Simulation summary

WC run on BaGeSb (No. 187), in the BaGeAs lattice finished: electronic density of states near the Fermi level (within about 0.2 eV) = 0.502 states/eV per atom
HISS+SOC run on Ag3Cu2V (No. 123) (remark: not the ground state; doubtful) finished: electronic density of states near the Fermi level (within about 0.2 eV) = 0.355 states/eV per atom
rSCAN run on Hf2NbSi (No. 123) finished: electronic density of states near the Fermi level (within about 0.2 eV) = 0.687 states/eV per atom, avg. Fermi velocity vF = 3.719 10⁵ m/s
PBEsol run on CrRuVZr (No. 99) finished: electronic density of states near the Fermi level (within about 0.2 eV) = 0.773 states/eV per atom, avg. Fermi velocity vF = 3.511 10⁵ m/s, electron spin polarization in an energy window around EF = -7.55 %, modulus of rigidity (Hill average) = 61.56 GPa, Hill-averaged Young's modulus = 167.8 GPa, elastic constant C11 = 347.4 GPa
r2SCAN+rVV10 run on Ag4NiZn3 (P4/mmm) finished: electronic density of states near the Fermi level (within about 0.2 eV) = 0.383 states/eV per atom
r2SCAN+SOC run on AgBaPdSr (No. 38), ε_biax = +2% in the (001) plane, all other strains zero finished: electronic density of states near the Fermi level (within about 0.2 eV) = 0.507 states/eV per atom, avg. Fermi velocity vF = 4.949 10⁵ m/s, energy relative to the unstrained structure = 5.498 meV atom⁻¹, direction-averaged in-plane stress σip (positive for tension) = 1.345 GPa
rVV10 run on HfSe6SnZr (No. 146) finished: electronic density of states near the Fermi level (within about 0.2 eV) = 0.248 states/eV per atom
r2SCAN run on TiHf3Mo2C3 (P3m1), on the lattice of TiNb3Mo2C3 finished: electronic density of states near the Fermi level (within about 0.2 eV) = 0.849 states/eV per atom
PBEsol+SOC run on NbSc2Zn (No. 123), under biaxial strain of -1.2% in the (100) plane finished: electronic density of states near the Fermi level (within about 0.2 eV) = 0.914 states/eV per atom, avg. Fermi velocity vF = 2.918 10⁵ m/s
HISS run on MgSiZr (No. 187), in the ZrZnSi lattice finished: electronic density of states near the Fermi level (within about 0.2 eV) = 0.122 states/eV per atom
LDA run on CdTi5 (No. 187), pressurized to 10 GPa finished: electronic density of states near the Fermi level (within about 0.2 eV) = 0.911 states/eV per atom
vdW-DF-cx run on InIr7 (No. 225) finished: electronic density of states near the Fermi level (within about 0.2 eV) = 0.773 states/eV per atom
r2SCAN run on CCr2N2Ti (No. 156) (remark: doubtful: the cells may be in different spin or electronic states, so their differences needn't come from the stated change) finished: electronic density of states near the Fermi level (within about 0.2 eV) = 0.411 states/eV per atom
HISS run on Co3GaMn2 (No. 65) (remark: doubtful: it relaxed to a cell whose proportions differ from the given one's by over 8%) finished: electronic density of states near the Fermi level (within about 0.2 eV) = 0.179 states/eV per atom, electron spin polarization in an energy window around EF = 33.04 %, largest single-site spin moment (m_max) = 4.223 μ_B
PBEsol run on ZrWCoSi2 (I-4m2), +3% biaxial strain in the (110) plane finished: electronic density of states near the Fermi level (within about 0.2 eV) = 0.879 states/eV per atom, electron spin polarization in an energy window around EF = -30.48 %, largest single-site spin moment (m_max) = 0.991 μ_B, energy relative to the unstrained structure = 28.28 meV atom⁻¹, direction-averaged in-plane stress σip (positive for tension) = 9.725 GPa
rev-vdW-DF2 run on ReB2-type B2Ru, +2% axial strain in the [0001] direction finished: electronic density of states near the Fermi level (within about 0.2 eV) = 0.382 states/eV per atom, σ (uniaxial, tension positive) = 13.77 GPa
r2SCAN+SOC run on B2 GaRh (No. 221) finished: electronic density of states near the Fermi level (within about 0.2 eV) = 0.391 states/eV per atom, avg. Fermi velocity vF = 4.930 10⁵ m/s, orientationally averaged unscreened plasma frequency = 5.254 eV, orientation-averaged ρλ product = 14.38 10⁻¹⁶ Ω m²
HSE06 run on CuNiSb2 (No. 164), under biaxial strain of -1% in the (11-20) plane finished: electronic density of states near the Fermi level (within about 0.2 eV) = 0.272 states/eV per atom, avg. Fermi velocity vF = 9.540 10⁵ m/s, energy relative to the unstrained structure = 1.921 meV atom⁻¹, direction-averaged in-plane stress σip (positive for tension) = -1.728 GPa
LDA run on Mo3Ta (No. 123) finished: electronic density of states near the Fermi level (within about 0.2 eV) = 0.507 states/eV per atom, avg. Fermi velocity vF = 6.862 10⁵ m/s
SCAN+rVV10 run on CGeSiSn (No. 156) finished: electronic density of states near the Fermi level (within about 0.2 eV) = 0.039 states/eV per atom
MS-B86bl run on CaCuLaNi (No. 38) finished: electronic density of states near the Fermi level (within about 0.2 eV) = 0.747 states/eV per atom, avg. Fermi velocity vF = 3.431 10⁵ m/s
TM run on ordered Ta2CSi0.5Ge0.5 (No. 187) finished: electronic density of states near the Fermi level (within about 0.2 eV) = 0.319 states/eV per atom
rSCAN run on Cu2Ta (No. 191) finished: electronic density of states near the Fermi level (within about 0.2 eV) = 0.316 states/eV per atom, avg. Fermi velocity vF = 5.439 10⁵ m/s
r2SCAN run on PdV2 (No. 129) finished: electronic density of states near the Fermi level (within about 0.2 eV) = 0.862 states/eV per atom, orientationally averaged unscreened plasma frequency = 4.598 eV, intraband plasma energy for polarisation parallel to the basal plane = 5.272 eV, ωp ∥ c = 2.800 eV, orientation-averaged ρλ product = 9.070 10⁻¹⁶ Ω m², product of resistivity and electron mean free path in the ab plane = 6.955 10⁻¹⁶ Ω m²